crystal & case & functional & remark & result \\
\hline
gas-phase reaction Mg(NHMe)2 → Mg(NHMe) + NHMe & - & CCSD(T)//PBE0-D3(BJ) & not checked against measurements & DH_298 (bond dissociation enthalpy) 312.7 kJ/mol \\
free-standing (100) slab of cubic (Fm-3m) ZrO$_2$ with 6 cation layers & unpassivated, symmetry enforced & HSE06 on r2SCAN+rVV10 geometries & not checked against measurements & energy of the parent bulk crystal relative to the bulk monoclinic (P21/c) phase 169.9 meV per cation \\
bare Mo(110) & reaction [C8H17S]* + MoCl5 → Cl* + [C8H17S]MoCl4* at a full inhibitor layer of 1-octanethiol (bound by OctSH → C8H17S* + ½ H2; 5.9 per nm²), less one molecule per cell,, 1.54 nm² cell & r2SCAN+rVV10 & the reference layer relaxed to a lower form & net Bader charge of the reacting S atom at the TS -0.62 e; net Bader charge of the reacting Cl atom at the TS -0.62 e \\
atomic Cl adsorbed on Co/Si-terminated CoSi(100) precovered with 8.5 Cl per nm² & 1.17 nm² cell & rev-vdW-DF2 & the surface itself rearranges; the layer rearranges into a higher form than its reference, and a lower one may exist & minimum bond length from adsorbed-species chlorine to surface silicon 2.23 Å; minimum bond length from adsorbed-species chlorine to surface cobalt 2.30 Å \\
elementary step Al(CH$_3$)Cl* → Al(CH$_3$)* + Cl* at the Al/Sc-terminated (111) surface of Al$_3$Sc & - & r2SCAN+rVV10//rev-vdW-DF2 & the same calculation in rev-vdW-DF2 missed its lab check & intrinsic activation energy of the surface step, from the adsorbed reactant 0.19 eV \\
an extra Be atom in amorphous TaN & relaxed from the largest voids, mean over sites & r²SCAN & a learned potential made the glass & magnetic moment of Be at rest 0.0 μB; distance from Be to its nearest neighbor at rest 1.68 Å \\
interstitial H in a stack of monoclinic ZrO2(010) between TiN(001) electrodes with 5.5 more O per nm² & 10.9 Å from the electrode's outer plane at interface 1, in the monoclinic ZrO2, 9.2×10¹³ per cm² & LAK & one site in one model & equilibrium defect charge state at the electrode's Fermi level 1 e; electron transfer to the electrode from the defect (QTAIM/Bader), number of electrons 0.37; net Bader charge of the H atom 0.58 e \\
reaction Ni(tmeda)Cl2* → Ni(CH3N(CH2)CH2CH2N(CH3)CH3)Cl2* + H* on Al/Ni-terminated NiAl(110) precovered with 6.1 Cl per nm² & 1.64 nm² cell, tmeda: tetramethylethylenediamine & optB88-vdW//rev-vdW-DF2 & the same calculation in rev-vdW-DF2 missed its lab check on clean surfaces' barriers; the search may have missed a lower arrangement of the layer; the barrier may be too low, as DFT didn't follow the whole path & intrinsic activation energy of the surface step, from the adsorbed reactant 1.36 eV; coverage-induced shift of the transition-state energy from its clean-surface value, both relative to the gas phase -0.39 eV \\